Calculated properties

Task: estimate the r²SCAN+rVV10 result for Zr2AtBr5 [Amm2, no. 38].
Answer: volume 32.9 Å³ per atom

Q: What does r²SCAN shifted to the HSE06 gap give for Na4MgGe2Se6 [C2, no. 5]?
A: The onset of direct absorption at 1 per μm is 2.88 eV, the computed onset above band gap is 0.03 eV, the onset of direct absorption at 10 per μm is 3.31 eV, the direct absorption at 589 nm is 0.00 per μm and the efficiency of an ideal solar cell 0.5 μm thick by direct absorption is 5.9 %.

Q: What does r²SCAN give for V4Ni2N [Fd-3m, no. 227]?
A: The mean Bader charge (V) is 0.97 e, the mean Bader charge (Ni) is -1.04 e and the mean Bader charge (N) is -1.78 e.

Q: What does r²SCAN shifted to the HSE06 gap give for Cu2C2N3H2Br2 [C2/c, no. 15]?
A: The refractive index at 589 nm (at 60° from c) is 0.44, the refractive index at 589 nm (at 4° from b) is 1.38 and the refractive index at 589 nm (at 19° from a) is 1.99.

Q: What does r²SCAN give for La3ZnO6 [Cmc21, no. 36]?
A: The computed band gap is 0.00 eV.

Q: What does r²SCAN shifted to the HSE06 gap + SOC give for Pb5(PO4)3I [P63/m, no. 176]?
A: The computed onset above band gap is 0.92 eV, the onset of direct absorption at 10 per μm is 3.87 eV, the direct absorption at 589 nm is 0.00 per μm and the efficiency of an ideal solar cell 0.5 μm thick by direct absorption is 1.2 %.

Q: What does r²SCAN+rVV10 give for C14H20N6O8S2Zn [P-1, no. 2]?
A: The formation energy is -0.41 eV per atom.

Q: What does r²SCAN+U shifted to the HSE06 gap give for Ba3Fe2Ga2Al2O12 [P21, no. 4]?
A: The refractive index at long wavelengths is 1.76, the electronic permittivity is 3.11, the refractive index at 589 nm is 1.79, the birefringence at long wavelengths is 0.018, the birefringence at 589 nm is 0.018 and the Abbe number is 36.

Task: estimate the r²SCAN+rVV10 result for Ra2PBr [R-3m, no. 166].
Answer: nearest neighbours (Ra–P) 3.27 Å and nearest neighbours (Ra–Br) 3.60 Å

Q: What does r²SCAN give for Y2MnCo2 [Immm, no. 71]?
A: The elastic constant (C44) is 19.5 GPa, the elastic constant (C55) is 38.0 GPa and the elastic constant (C66) is 40.1 GPa.

Q: What does r²SCAN give for CaCuTeO5 [C2/c]?
A: The net magnetic moment is 0.00 μB per atom.

Task: estimate the r²SCAN result for MgRh6Si4 [P-6m2, no. 187].
Answer: absorption of a small sphere in water (400 to 700 nm) 15 μm²/μm³ and absorption of a small sphere in water (700 to 1350 nm) 4.9 μm²/μm³

Q: What does r²SCAN give for Zr2GaSb [P21/m]?
A: The volume is 20.9 Å³ per atom.

When HgSe (zinc blende, F-43m) is measured, the hole mass is 0.78 m_e (single value).
Q: What does r²SCAN+rVV10 give for cinnabar-type mercury(II) selenide?
A: The hole mass (in the ab plane) is 1.1 m_e and the hole mass (along c) is 3.4 m_e.

Task: estimate the HSE06 result for PtNb8S20 [C2/m, no. 12].
Answer: computed band gap 0.00 eV

Task: estimate the r²SCAN result for YSc2Ag [P4mm, no. 99].
Answer: permittivity at 633 nm (ε1) -3.3 and permittivity at 633 nm (ε2) 14